an O vacancy in amorphous In2O3 (180-atom sample no. 1, Fermi level at the conduction band minimum, against ½O2) was studied in hybrid DFT (HSE06) (remark: a learned potential made the glass; not checked against measurements), where its minimum formation energy among the sites for charge +2 equals 0.99 eV and its minimum formation energy among the sites for charge 0 equals 2.34 eV.